{"formula": "tetragonal Nb2 Sc1 Si2", "sg": "P4/mbm", "xc": "DFT (LDA)", "energy of formation [eV/atom]": -0.79}